DFT results

Ni4Ag3In3 [P-3m1], neutral C interstitial, 30-atom cell / r²SCAN / density of states within about 0.4 eV of the Fermi level: 0.517 states/eV per atom
Ti2Zn5Sn [Pbam], Ag-on-Zn substitution (Ag_Zn) (site 3 of 3), sublattice concentration 1/20 / HISS / density of states within about 0.4 eV of the Fermi level: 0.344 states/eV per atom
AgAu3Cu2Sn2 [Pm], neutral vacancy on the Ag sublattice (V_Ag), 32 atoms/cell / r²SCAN / density of states within about 0.4 eV of the Fermi level: 0.329 states/eV per atom
WSi4C5 [R3m] / GGA-PBEsol / density of states within about 0.4 eV of the Fermi level: 0.215 states/eV per atom
HfZrAg [P4/nmm] / GGA-PBEsol / density of states within about 0.4 eV of the Fermi level: 0.894 states/eV per atom
La3ZrSb5 [P63/mcm], neutral vacancy on the Sb sublattice (V_Sb) (7-fold site), 36 atoms/cell / r²SCAN / density of states within about 0.4 eV of the Fermi level: 0.288 states/eV per atom
full-Heusler Co2FeSi, Pb-on-Si substitution (Pb_Si), sublattice concentration 1/8 / r²SCAN (remark: doubtful) / density of states within about 0.4 eV of the Fermi level: 0.331 states/eV per atom
Y3In4 [R-3], Zn-on-In substitution (Zn_In) (8-fold site), sublattice concentration 1/16 / r2SCAN+SOC / density of states within about 0.4 eV of the Fermi level: 0.597 states/eV per atom
AlB2-type VB2 [P6/mmm], Al substituting for B, 1 in 16 / r2SCAN+SOC / density of states within about 0.4 eV of the Fermi level: 0.385 states/eV per atom
MgPt2Al2 [Pmmn] / GGA-PBEsol / density of states within about 0.4 eV of the Fermi level: 0.391 states/eV per atom
MgRh2NiN [P4/mmm], neutral Mg vacancy, 30-atom cell / SOGGA11 / density of states within about 0.4 eV of the Fermi level: 0.832 states/eV per atom
Hf2AlN MAX phase [P63/mmc], neutral H interstitial (H_i), 32 atoms/cell / AM05 / density of states within about 0.4 eV of the Fermi level: 0.335 states/eV per atom
Sb2CrS6 [P-1], Se-on-S substitution (Se_S) (next to 1 Cr and 2 Sb), sublattice concentration 1/24 / r2SCAN+rVV10 / density of states within about 0.4 eV of the Fermi level: 0.307 states/eV per atom / net spin moment of the cell: 9.793 μB / largest spin moment on one atom: 2.927 μB
CmPt2 [Fd-3m] / HSE06 / density of states within about 0.4 eV of the Fermi level: 0.374 states/eV per atom / spin polarisation near the Fermi level: 8.41 % / largest spin moment on one atom: 6.922 μB
ordered In2.5Ga0.5N2As [P1], P-on-As substitution (P_As) (next to 1 Ga and 3 In), sublattice concentration 1/4 / HSE06 / density of states within about 0.4 eV of the Fermi level: 0.038 states/eV per atom
Zr3Ta4C7 [C2/m], Ti substituting for Zr (site 1 of 2), 1 in 9 / r²SCAN / density of states within about 0.4 eV of the Fermi level: 0.259 states/eV per atom